DFT results

| compound | space group | case | theory | result |
|---|---|---|---|---|
| BiSbSe2Te | P2/m | sheet, 2 layers | rSCAN | electron affinity (EA) 4.7 eV |
| S3 Se1 W2 | #156 | - | LDA+U | calculated largest gap near EF 0.760 eV; calculated occupied-unoccupied gap 0.760 eV |